Computed values

formula & case & functional & remark & isotropic ²⁷Al hyperfine coupling a [MHz] & axial ²⁷Al hyperfine coupling b (A∥ = a + 2b) [MHz] \\
\hline
aluminum nitride & Zr–H complex (Zr$_{\mathrm{Al}}$–H$_{\mathrm{i}}$), charge -1, spin 1/2, about Cs symmetry, nucleus: Al with 4 N at 1.81 to 1.90 Å, 3.23 Å from the atom with the most spin, mean of 2 alike & r2SCAN on HSE06 geometries & the isotropic part lacks core polarization & 58.0 & 2.62 \\